optB86b-vdW run on a 6-layer stack of BN in Ab Bc Ca Bc Ab Bc stacking, sites lettered from the bottom, anions in capitals (remark: not checked against measurements) finished: lattice parameter fixed to that of the isolated monolayer = 2.510 Å, electrostatic potential offset between vacuum plateaus (top minus bottom) = 138.8 mV, out-of-plane 2D polarisation (positive upwards) = 1.229 pC/m
DFT-LDA run on Al₀.₇₅Sc₀.₂₅N:Zr with compensating cation vacancies, layered hexagonal with the layers fixed flat, cation-site fractions 6.25% Zr and 2.08% vacant, clamped to the wurtzite phase's (0001) plane at +1% biaxial strain, one quasi-random Al32Sc12Zr3N48 cell (remark: not checked against measurements) finished: cell length a = 3.293 Å, c-axis lattice parameter = 4.385 Å
GGA-PBEsol run on pristine Ru(0001), band of the umbrella of CH3 bonded to Al (one mode per cell) at the reacting site after the step AlMe2(OiPr) → AlMe(OiPr)* + Me*, 1.0 nm² cell (remark: such values missed their lab check in r2SCAN+rVV10; the product may have lower forms) finished: harmonic frequency = 1124 cm⁻¹
B2GP-PLYP-D3(BJ)//ωB97X-D3(BJ) run on gas-phase ion-pair formation e⁻ + CrO2(OH)(OiPr) → CrO2(OiPr)⁺ (rearranged) + OH⁻ + e⁻ (remark: not checked against measurements) finished: thermodynamic energy threshold E_thr at 0 K = 10.03 eV
ωB97M-V/SMD//B3LYP-D4 run on the intermediate in the aqueous cleavage of the Si-C bond of SiF3-CH2F (a cluster model of a low-k film, as made or after a plasma) by water, 3 further explicit waters, in pure water, associative path; at this point: adduct finished: Si(central)–C(leaving) Wiberg index = 0.72, charge of the central Si in Knizia's intrinsic atomic orbital scheme = 1.92 e, partial charge on the leaving carbon from intrinsic atomic orbital analysis = -0.40 e, Wiberg bond index of the newly formed Si–O bond = 0.67
harmonic transition-state theory on RPBE//rev-vdW-DF2 run on reaction Rh(Me-amd)(CO)2* → Rh(Me-amd)(CO)* + CO* on Rh(111) precovered with 10.2 O per nm², 1.57 nm² cell, Me-amd: N,N'-dimethylacetamidinate (remark: may be too fast, as any rise to the separated fragments isn't counted; the reactant is unbound in this method, so this means little) finished: base-10 logarithm of the forward reaction rate constant in s⁻¹ at 200 °C = 13.0, base-10 logarithm of the forward reaction rate constant in s⁻¹ at 300 °C = 13.1, base-10 logarithm of the forward reaction rate constant in s⁻¹ at 400 °C = 13.1
GGA-PBEsol run on zinc-blende TeZn, zinc vacancies, charge -2 (remark: a lower structure may have been missed; this charge state may not be the stable one) finished: distance from the vacancy site to its 4 nearest Te neighbors = 2.42 Å
LC-ωPBE-D3(BJ)/SMD//B3LYP-D4 with no outer waters run on aqueous conversion of [Sc(C2O4)(OH)(H2O)4] (pentagonal bipyramidal, singlet, ligand bound by 2 carboxyl O) to [Sc(C2O4)(OH)(H2O)3] (octahedral, singlet, ligand bound by 2 carboxyl O), balanced by liquid water; ligand, in any protonation state: oxalate (remark: not checked against measurements) finished: ΔG⦵ at 25 °C = -11.5 kJ mol⁻¹
HSE run on Si-I, Bi on a lattice site complexed with Au on a lattice site, charge -1, spin 1/2, about C1 symmetry, nucleus: Si with 4 Si at 2.32 to 2.36 Å, 6.08 Å from the atom with the most spin (remark: the isotropic part lacks core polarization) finished: ²⁹Si isotropic hf coupling (Axx + Ayy + Azz)/3 = -20.0 MHz, A_dip(²⁹Si) (A∥ = A_iso + 2A_dip) = -2.83 MHz
PBEsol on r²SCAN geometries run on an extra Ta atom in amorphous SiO2, charge 0, mean over cells' lowest sites (remark: not checked against measurements; a learned potential made the glass) finished: solution energy relative to bulk Ta = 3.67 eV, solution energy referenced to the isolated Ta atom = -5.26 eV
HSE06-D3(BJ)//r²SCAN+rVV10 run on hydroxylated m-ZrO₂(1̄11) surface with 4.5 nm⁻² of bridging OH, reaction O-H* + Zr(NEt2)4 → O-Zr(NEt2)3* + HNEt2 (first ligand exchange), 1.33 nm² cell (remark: not checked against measurements; includes a rearrangement of the surface) finished: reactant Ead (negative for exothermic adsorption) = -2.39 eV
transition-state theory on r²SCAN+rVV10 run on Hf₂Si₂O₅N₂ in non-crystalline form, reaction Si-O + H2 → Si-H + H-O of one molecule with one Si-O bond, at one 1.61 Å bond picked for a low transition state, with the attacked Si bonded to 3 O and 1 N, and the leaving O to 1 Si and 1 Hf at an angle of 97° to the bond (remark: not checked against measurements; a learned potential made the glass; other bonds change too; may be several orders of magnitude too high; the search is unsure in glasses with a metal; includes the molecule's move from another atom, where it may react more easily; the attacked bond doesn't fully break; a higher saddle may lie on the way; no tunnelling or back reaction) finished: base-10 logarithm of the unimolecular rate constant in s⁻¹ for reaction of the pre-reactive complex at 25 °C = 0.9
LC-ωPBE-D3(BJ)/SMD//B3LYP-D4 run on aqueous hydrolysis of the Si-N bond of Si(OSiH₃)₂(NH₂)-NHSiH₃ (SiON cluster model) assisted by NH₃, 3 further explicit waters, etchant at 1 mol/L, associative path (remark: this method missed its lab check) finished: G_rel of the reactant complex (RC) at 25 °C, with the infinitely separated reactants set to zero = 28.0 kJ mol⁻¹, ΔG‡(TS1) vs. separated reactants (Si–O formation + H transfer, 25 °C) = 43.3 kJ mol⁻¹, relative Gibbs energy of intermediate 1 (adduct, 25 °C, separated reactants = 0) = 40.0 kJ mol⁻¹, ΔG of TS2 vs. separated reactants (H transfer, 25 °C) = 44.0 kJ mol⁻¹, Gibbs free energy change from the separated reactants to the second intermediate, an adduct, at 25 °C = -1.2 kJ mol⁻¹, Int3 adduct free energy vs. free reactants (25 °C) = 11.9 kJ mol⁻¹
GGA-PBEsol run on amorphous InGaZnO₄ surface model (OH coverage = 6.9 nm⁻²), band of the skeletal bend at C bonded to three C and N (mixed with the skeletal bend at SiH2 bonded to N and O; the 3rd highest in wavenumber of 3 such; one mode per cell) at the reacting site before the step O-H* + O-SiH2(NHtBu)* → (O)2SiH2* + tBuNH2 (earlier: SiH2(NHtBu)2 binds at O-H and loses NHtBu as tBuNH2), 1.2 nm² cell (remark: such values missed their lab check in r2SCAN+rVV10; one small patch, and a learned potential made the glass) finished: harmonic frequency = 318 cm⁻¹
optB88-vdW//rev-vdW-DF2 run on the reaction (CH3)2NNH2* → N(CH3)2* + NH2* on Mo(110) precovered with 10.7 F per nm², 1.12 nm² cell (remark: the same calculation in rev-vdW-DF2 missed its lab check on clean surfaces' barriers; the layer rearranges into a higher form than its reference, and a lower one may exist; the layer has a lower arrangement that the search missed) finished: forward activation barrier from the adsorbed reactant = 0.56 eV
r²SCAN+rVV10 run on HfF₄(100) slab with one more HfF₄ unit, ligand transfer F* + Hacac → acac* + HF, which hands acac to the added Hf atom (originally bonded to 6 F), 1.52 nm² cell (remark: not checked against measurements) finished: binding energy of the reactant on the surface before reaction (negative if bound) = -2.12 eV, reaction energy at infinite separation of both reactants and products = -0.83 eV, reaction energy with products still adsorbed, relative to the separated reactants = -1.37 eV, ΔE_des of the gaseous product = 0.54 eV, overall reaction energy for the lowest-energy surface structure found, separated reactants to separated products = -1.03 eV
r²SCAN run on added bromine atom in amorphous TiSi, in one cell, at the most stable site, with nearby atoms Ti 2.56, Ti 2.58, Ti 2.61, Ti 2.62, Ti 2.77, Ti 2.83 Å away (remark: a most stable site has a host atom moved to another place, and a lower one may have been missed; a learned potential made the glass) finished: lowest of the three local vibrational mode (LVM) frequencies of Br in the frozen host = 133 cm⁻¹, vibrational wavenumber of Br in the frozen host (intermediate of three modes) = 177 cm⁻¹, Br vibrational frequency (frozen host, highest of three modes) = 187 cm⁻¹
HSE06-D3(BJ)//r²SCAN+rVV10 run on bulk solid phase of ZrF₄ (space group C2/c), etch reaction ZrF4(s) + 2 N2H4(g) → ZrF4(N2H4)2(g) (remark: only r2SCAN+rVV10 has a lab check's verdict) finished: overall ΔE per removed atom = 0.23 eV
r²SCAN+rVV10 run on β-Ga₂O₃(010) surface without terminating groups, etch step HBr(g) → Br (on 2 Ga) + H (on 1 O) (HBr splitting its H-Br bond, starting over Ga and O), 1.37 nm² cell (remark: not checked against measurements; no saddle was found; the surface is metastable, as it has a lower form) finished: ΔE‡ relative to the initial state of the path = 0.00 eV
PBEsol on HSE06 geometries run on antiferrodistortive O₃SrTi, Ti-site Co, charge 0, spin 1/2, about C1 symmetry, nucleus: Co with 6 O at 1.82 to 1.95 Å, part of the defect and with the most spin (remark: not checked against measurements; some of the distortion may be the host's own) finished: e²Qq/h (⁵⁹Co) = -127 MHz
RPBE on rescaled rev-vdW-DF2 geometries run on zirconium incorporated at one Al lattice site 4.0 Å beneath the Al₃Ti(110) surface (Al-terminated) (remark: the same calculation in rev-vdW-DF2 missed its lab check on pure metals) finished: formation energy of substitutional Zr on the Al site (referenced to the elemental solids) = 0.44 eV
r²SCAN+rVV10 + spin-orbit coupling run on vanadium on W's site in free-standing monolayer WSi2N4 (remark: such values missed their lab check) finished: charge-state transition level (0/1-) referenced to the VBM = 0.52 eV, charge-state transition level (0/1-) under the CBM = 1.70 eV, vacuum-referenced (0/-1) charge transition level = -4.69 eV
harmonic transition-state theory on optB88-vdW//rev-vdW-DF2 run on SiCl₄(a) → SiCl₃(a) + Cl(a) on Si-terminated TaSi₂(101̄2) predosed to a coverage of 15.7 F atoms/nm², 1.53 nm² cell (remark: the same calculation in rev-vdW-DF2 missed its lab check on clean surfaces' barriers; the surface itself rearranges; the layer rearranges into a lower form than its reference; the layer has a lower arrangement that the search missed; the barrier may be far too high, as the path may not begin at the reactant's lowest pose; counts from the reactant's rearranged layer; the top may be too high, as its layer is in a higher form than the reactant's; the search may have missed a lower arrangement of the layer; may include a further rebuilding of the surface; may be too fast, as any rise to the separated fragments isn't counted) finished: base-10 logarithm of the forward reaction rate constant in s⁻¹ at 200 °C = -9.6, base-10 logarithm of the forward reaction rate constant in s⁻¹ at 300 °C = -5.8, base-10 logarithm of the forward reaction rate constant in s⁻¹ at 400 °C = -3.2
HSE06 + transition-state theory with a kT/h prefactor run on near-interface O vacancy in GeO₂/Ge(001), 2.1 Å into the amorphous GeO2 from interface 1, total charge +1, reaction: Ge-H-Ge → Ge-Ge + H on a nearby anion (remark: one path at one site in one model; the products have a lower arrangement; not checked against measurements) finished: log10 of the ZPE-corrected reverse rate constant in s⁻¹ at 125 °C = -16.4, log10 of the ZPE-corrected reverse rate constant in s⁻¹ at 400 °C = -4.2